Q: What does r2SCAN meta-GGA give for YScAlIn3Te6 (space group C2) (C2 ordering, 53% unlike pairs)?
A: The energy per atom referenced to the C2-ordered phase with 40% unlike pairs is 51.12 meV per atom and the DOS within ~0.4 eV of EF is 0.285 states/eV per atom.